Simulation summary

GFN1-xTB (tight binding) run on Ge5Si4Sn in Cm, No. 8, +3.6% biaxial strain in the (010) plane finished: V/N = 25.1 Å³ per atom